K2NaCuF6 (Fm-3m): theory against experiment

### Lattice constant a
| source | value | notes |
|---|---|---|
| DFT-PBEsol | 8.23 Å | calculated |
| DFT-r2SCAN | 8.179 Å | calculated |
| experiment | 8.203 Å | cubic elpasolite |